We ran DFT (r2SCAN) on Zr7Ta (space group Fm-3m) and found that its bare Drude plasma energy is 6.36 eV, its energy of the lowest plasmon mode is 8.24 eV, its negative of the ratio of the real to the imaginary part of the permittivity at 633 nm is 0.36, its solar absorptance αs (opaque) is 36 %, its fraction of daylight transmitted by a 10-nm-thick film is 25 % and its average interband ε₂ between 800 and 2500 nm is 28.